Calculated properties

Task: estimate the r2SCAN on HSE06 geometries result for C on Al's site next to a vacancy of Al in α-Al2O3 in R-3c (charge +3, spin 5/2, about C1 symmetry, nucleus: Al with 6 O at 1.83 to 2.00 Å, 1.98 Å from the atom with the most spin) (remark: the isotropic part lacks core polarization).
Answer: ²⁷Al isotropic hyperfine coupling constant -7.58 MHz and axial part b of the aluminum-27 hyperfine interaction (A∥ = A$_{iso}$ + 2b) 0.08 MHz